First-principles data

| crystal | case | functional | remark | net Ru growth per cycle at 400 °C [atoms/nm²] |
|---|---|---|---|---|
| Ru growth on Ru(0001) by thermal ALD, half-cycle A: RuOF4, half-cycle B: CO | doses: 10 Pa for 2 s then 100 Pa for 10 s, with 5 s purges | a mean-field microkinetic model on r2SCAN+rVV10//rev-vdW-DF2 (worse than guessing on published processes) | this model missed its lab check; self-limited growth | 0.80 |